First-principles data

Mn2Fe3Co5 (space group P4/mmm), at 6 GPa
functional: PBEsol
total magnetic moment per atom: 0.72 Bohr magnetons per atom

CuAg3Mo2Te8 (space group F222), +2% biaxial strain in the (010) plane
functional: r²SCAN+rVV10
distance from silver to the furthest atom in its first coordination sphere: 3.100 Å
relative change in the (010) interplanar spacing: -1.248 %

As₄GeS₈ (space group F-43m)
functional: HSE06+BSE
median optical transition energy: 3.852 eV

BaTeP₂O₈ (space group C2/m)
functional: MACE-MPA-0 (machine-learned potential)
K0: 57 GPa